Bi2Sn6AuNi (C2, no. 5), (010) plane strained biaxially by -1.5% by PET-OMat-S (machine-learned potential) -> mean atomic volume 25.7 A^3/atom
ordered AuGa0.5Al0.5S2 (I-4, no. 82), at p = 6 GPa by PBE -> mean atomic volume 20.0 A^3/atom